First-principles data

TlAgS in Pnma; DFT-r2SCAN; centroid of the occupied S 3p PDOS (E_VBM = 0) -2.77 eV